- Ga2TeSe [P63mc], sheet, 2 layers: rev-vdW-DF2 (remark: doubtful) E_vac − E_CBM 4.85 eV
- (010) monoclinic MgCdHgTe3 surface [Cm, #8], film 4.6 angstroms in thickness: HSE06 E_vac − E_CBM 3.20 eV
- PbGeTeO6 [P312], (11-20) surface, 10.2 Å film: HSE06 E_vac − E_CBM 4.00 eV
- Bi2SSe2, sheet: r2SCAN (remark: doubtful) E_vac − E_CBM 5.28 eV
- monoclinic Sr2SnI6 [C2/m, #12], 2D sheet, 2-layer slab: HLE17 E_vac − E_CBM 4.54 eV
- (100) monoclinic Zn2Sn2GeO8 surface [C2/m, #12], film 5.2 angstroms in thickness: PBEsol E_vac − E_CBM 4.96 eV
- (010) triclinic InGaB2As4 surface [P1, #1], film 3.7 angstroms in thickness: HISS E_vac − E_CBM 3.71 eV
- (11-20) rhombohedral RbLi2InCl6 surface [R-3, #148], film 9.6 angstroms in thickness: PBEsol E_vac − E_CBM 4.04 eV
- (11-20) trigonal UBi2O6 surface [P-3m1, #164], film 7.7 angstroms in thickness: r2SCAN E_vac − E_CBM 3.88 eV
- rhombohedral FePbO3 [R-3, #148], 2D sheet, 2-layer slab: TASK E_vac − E_CBM 3.91 eV
- (010) monoclinic Ca6SeTe5 surface [C2/m, #12], film 13.2 angstroms in thickness: HSE06 E_vac − E_CBM 2.65 eV
- K2HgGeSe4 [I-42m], (100) surface, 15.9 Å film: r²SCAN+SOC E_vac − E_CBM 3.76 eV
- (100) orthorhombic AlB2PAs2 surface [Imm2, #44], film 7.0 angstroms in thickness: SCAN E_vac − E_CBM 4.85 eV
- (100) tetragonal Sn3Ge2Si surface [I-4m2, #119], H-passivated thin film, t = 4.3 Å: LDA E_vac − E_CBM 3.23 eV
- WSSe [Pnma], sheet, 1 layer: LDA E_vac − E_CBM 3.93 eV
- (010) monoclinic Mg2Zn3SSe4 surface [Cm, #8], film 4.0 angstroms in thickness: r2SCAN E_vac − E_CBM 3.04 eV
- CuC3NH4I, neutral point defect V(N) in a sheet, periodic cell with 40 atoms: HSE06 (remark: doubtful) E_vac − E_CBM 4.59 eV
- (100) triclinic RbICl surface [P-1, #2], film 4.6 angstroms in thickness: r2SCAN E_vac − E_CBM 3.49 eV
- (001) monoclinic LiBeN surface [P2_1/c, #14], film 7.1 angstroms in thickness: r²SCAN+D3(BJ)-ATM E_vac − E_CBM 3.31 eV
- Na2CrF4 [P21/c], (010) surface, 18.7 Å film: HSEsol E_vac − E_CBM 1.17 eV
- (11-20) rhombohedral Pb2SeTe surface [R3m, #160], film 6.5 angstroms in thickness: HSEsol E_vac − E_CBM 3.52 eV
- MgHgI2 [R-3m], (11-20) surface, 8.2 Å film: sX-LDA (remark: doubtful: the cells may differ in a second way, such as a distortion that only some of them made, so their differences needn't come from the stated change) E_vac − E_CBM 3.09 eV
- (11-20) hexagonal LaScO3 surface [P-6m2, #187], film 11.9 angstroms in thickness: LDA E_vac − E_CBM 4.35 eV
- (010) orthorhombic Ba2HfOS3 surface [Immm, #71], film 12.4 angstroms in thickness: HSEsol E_vac − E_CBM 2.57 eV
- MgCd4Se2Te3 [Cm], (010) surface, 4.5 Å film: HSE06 E_vac − E_CBM 3.24 eV
- MgAgCl3 [R-3], (10-11) surface, 10.7 Å film: HSEsol E_vac − E_CBM 3.53 eV
- (11-20) wurtzite CdO surface, film 7.2 angstroms in thickness: HSEsol E_vac − E_CBM 5.07 eV
- monoclinic PtPd3Se8 [C2/m, #12], 2D sheet, 1-layer: LDA E_vac − E_CBM 5.13 eV
- (11-20) rhombohedral KIrSe2 surface [R-3m, #166], film 9.7 angstroms in thickness: N12-SX E_vac − E_CBM 2.73 eV
- (110) monoclinic La2YCu3O6 surface [C2/m, #12], film 10.8 angstroms in thickness: HSE06 E_vac − E_CBM 1.30 eV
- (111) cubic Cs2CeCl6 surface [Fm-3m, #225], film 6.1 angstroms in thickness: HISS E_vac − E_CBM 4.48 eV
- (001) monoclinic ScSbO4 surface [P2_1/c, #14], film 5.3 angstroms in thickness: HISS E_vac − E_CBM 3.85 eV